one-shot HSE06 on r2SCAN+rVV10 orbitals and geometries predicts that a free-standing (110) film of 4 cation layers cut from rutile (P42/mnm) SnO2 (2×1 cell, with 2 × (O replaced by NH) on each face per 43 Å² cell) (remark: not checked against measurements) has a γ_surf (mean of both faces, relative to the crystal and free NH3 and H2O at 0 K) of 1.35 J/m^2, an energy relative to the bulk rutile (P42/mnm) phase and free NH3 and H2O at 0 K of 453.7 meV per cation and a reaction energy ΔE per replacement of O with NH on the pristine film, consuming NH3 and releasing H2O (negative if favourable) of 0.184 eV.
r2SCAN meta-GGA predicts that interstitial H in amorphous In-Ga-O with an In/Ga atomic ratio of 1/5 (structure 4, 180 atoms per cell) (remark: a learned potential made the glass; not checked against measurements; the RPA puts such levels lower in energy) has a conduction band minimum minus the (+1/-1) transition level from the lowest formation energy over sites in each charge state (only the hydride included for -1) of -0.45 eV and a thermodynamic (+1/-1) level measured downwards from the conduction band minimum, with the site optimized separately for each charge state of -0.38 eV.
ωB97M-V/SMD//B3LYP-D4 gives the third transition state in the aqueous cleavage of the Si-N bond of Si(NH2)2F-NHSiH3 (a cluster model of silicon nitride) by HF2⁻ (6 further explicit waters, etchant at 1 mol/L, associative path; at this point: H transfer) a Si-N Wiberg bond order (bond to the leaving group) of 0.61, an IAO partial charge of the central Si of 1.84 e and an IAO charge on the leaving N of -1.07 e.
rev-vdW-DF2 predicts that atomic B on the ferromagnetic Co(0001) surface (2.1 B atoms per nm², energetically preferred site) has a maximum atomic displacement d_max in the host of 0.07 Å and a host-lattice distortion energy E_dist of 0.09 eV.
r2SCAN meta-GGA gives F trapped at a vacancy of Ni in Ni3Si [Pm-3m] (F next to 1 Si and 2 Ni) (remark: not checked against measurements) an Eb of interstitial F to the vacancy (no ZPE, Eb > 0 for attraction) of 2.26 eV and a vacancy trapping energy of interstitial fluorine with zero-point correction (positive when trapping is favorable) of 2.29 eV.
HSE06 hybrid DFT gives a Si atom (bonded to 4 N at 1.72 to 1.94 Å; 0.0 Å from the defect's centre; 0.6 Å into the amorphous Si3N4 from the interface at the N face (000-1) of Al0.25Ga0.75N) at a Si dangling bond (backed by three N) (charge +1; 0.6 Å into the amorphous Si3N4 from the interface at the N face (000-1) of Al0.25Ga0.75N) in a stack of Si3N4 on polar Al0.25Ga0.75N surfaces (remark: one small model of the interface) an IAO atomic charge of silicon in the electronic ground state of 1.46 e.
r2SCAN meta-GGA gives the W interstitial in monoclinic HfO2 (charge state +2) (remark: such values missed their lab check) an initial-state ΔBE(O 1s) w.r.t. perfect crystal (one atom at r = 2.1 Å from defect center, 3rd highest value of 3 site types at this r) of 0.89 eV, an initial-state O 1s core-level binding energy shift relative to the pristine crystal for an atom 2.1 Å from the defect center (2nd highest value among 3 inequivalent site types at that distance) of 1.18 eV, an initial-state O 1s core-level binding-energy shift relative to the perfect crystal (single atom 2.1 Å from the defect center, highest value among 3 inequivalent sites at that distance) of 1.32 eV, an O 1s binding energy shift from the defect-free crystal in the initial-state approximation, for one atom 2.2 Å from the defect centre (lower value of 2 site types at this distance) of 0.72 eV, an initial-state O 1s core-level binding energy shift relative to the pristine crystal, averaged over 2 atoms at 2.2 Å from the defect center (higher value of 2 inequivalent site types at that distance) of 1.02 eV and an initial-state O 1s core-level shift ΔEB with respect to the perfect crystal for the atom at 2.3 Å from the defect centre of 1.08 eV.
r2SCAN+rVV10 predicts that orthorhombic Pca2₁ ZrO2 ((111)-oriented film under -3% epitaxial (biaxial) strain, coherent polarization switching through the tetragonal phase) (remark: the tetragonal structure is distorted) has a volume per cation site at the transition state of 33.30 Å^3 and a theoretical band gap Eg (at the transition state) of 4.56 eV.
a mean-field microkinetic model on r2SCAN+rVV10//rev-vdW-DF2 (worse than guessing on published processes) gives thermal ALD of TiAl on Al-terminated γ-TiAl(110) from TiF4, then Al(N(CH3)2)3, then H2 (doses: 10 Pa for 2 s then 100 Pa for 10 s then 100 Pa for 10 s, with 5 s purges) (remark: this model missed its lab check; saturation is unsure, as dense layers rebuild the surface; the slab's lower magnetic state isn't used; no growth of TiAl, with solid TiC favoured; that may be false, as this functional puts deposition too far uphill) a net Al loading per cycle at T = 100 °C of 0.00 atoms/nm² and a net Ti loading per cycle at T = 100 °C of 0.00 atoms/nm².
RPBE gives a 2-atom Co cluster on Pt(111) (lowest form found, unreacted with the surface) (remark: the same calculation in r2SCAN+rVV10 missed its lab check) a per-atom dissociation energy of the supported cluster into isolated adatoms of 0.06 eV, a ΔE for detaching one adatom to infinite separation on the surface of 0.11 eV, a formation energy per atom relative to the bulk metal of 0.88 eV and a cluster binding energy per atom with respect to atoms in vacuum (> 0 if bound) of 3.47 eV.
GGA-PBEsol gives Nb5Se4 [I4/m] (r2SCAN structure) a ballistic conductance per unit area across the (001) plane of 0.446 ×10¹⁵ S/m², a ballistic conductance per unit area across the (100) plane of 0.311 ×10¹⁵ S/m², a ballistic conductance per unit area across the (110) plane of 0.302 ×10¹⁵ S/m², a ballistic conductance per unit area across the (101) plane of 0.436 ×10¹⁵ S/m² and a ballistic conductance per unit area across the (111) plane of 0.424 ×10¹⁵ S/m².
r2SCAN+rVV10 predicts that a wurtzite AlN(0001) capacitor with short-circuited Ta(111) electrodes (8 cation planes thick, bcc Ta strained to fit the film, abrupt single-domain model, planes counted from the interface that the polarization points away from) (remark: not checked against measurements; an electrode reconstructed) has a cation–anion polar displacement along the film normal in cation plane 7 of 0.59 Å and a cation–anion polar displacement along the film normal in cation plane 8 of 0.63 Å.
r2SCAN on HSE06 geometries predicts that the Ir interstitial in alpha-quartz SiO2 (charge +1, spin 1, about C2 symmetry, nucleus: Si with 4 O at 1.59 to 1.67 Å, 2.87 Å from the atom with the most spin, mean of 2 alike) (remark: the isotropic part lacks core polarization) has an isotropic HFCC of ²⁹Si of 1.65 MHz and a silicon-29 dipolar hyperfine coupling constant (A∥ − A_iso)/2 of -0.47 MHz.
PBE0-D3(BJ)/SMD//B3LYP-D4 predicts that the GaCl2(H2O)-AsH2 + Br2 reaction in water (Ga–As bond oxidation, cluster model of GaAs) (3 extra explicit H2O, [etchant] = 1 M, multistep oxidation pathway) (remark: this method missed its lab check; in ωB97M-V/SMD it lies below a neighboring minimum, so is no barrier from that side; includes the metal's uptake of water; the metal may hold too few waters) has a G(TS5) − G(separated reactants) for H transfer at 25 °C of -133.4 kJ/mol.
PBEsol on HSE06 geometries predicts that the model's 18 O atoms bonded to one Ga and one Si in the amorphous SiO2 in a stack of SiO2 on polar GaN surfaces (remark: atoms' shifts narrowly missed their lab check; one small model of the interface) has an average O 1s binding-energy shift in the initial-state approximation, referenced to the mean of the oxygen atoms inside the amorphous SiO2 of -0.39 eV, a lowest initial-state contribution to the oxygen 1s chemical shift from the mean peak position inside the amorphous SiO2 of -0.74 eV and a maximum initial-state O 1s binding energy minus the corresponding average inside the amorphous SiO2 of 0.01 eV.
PBEsol on r2SCAN geometries gives Al hopping between interstitial positions in Mo2N [I4_1/amd, tetragonal] (remark: not checked against measurements; the host's order may not be its lowest; the perfect host can distort, which makes this less sure; a lower, rearranged form of the interstitial may be missing; a lower, disordered structure isn't counted) a barrier to long-range 3D migration of 0.68 eV, a solution energy at the highest saddle point, relative to bulk Al of 5.69 eV, a relative energy of the true interstitial configuration, referenced to the most stable configuration with the atom on a host site of 0.00 eV and an activation energy for migration as a true interstitial, with no stop on a host atom's site of 0.68 eV.